Simulation summary

At the r²SCAN+rVV10 level, a single H adatom on W(100) (remark: this method missed its lab check on barriers; a lower route may have been missed; the slab's magnetism may be an artefact) shows a surface migration energy by the hopping mechanism, second easiest direction of 0.643 eV.
At the DFT-PBEsol level, an isolated Al adatom on Ru(10-10) (remark: the same calculation in r2SCAN+rVV10 missed its lab check on barriers) shows a surface migration energy by the hopping mechanism, second easiest direction of 1.091 eV.